V4S3Se3Te2 [Pm]; LAK; DOS near EF (about ±0.4 eV): 0.337 states/eV per atom; spin polarisation near the Fermi level: -27.10 %; largest atomic spin magnetic moment: 1.039 μ_B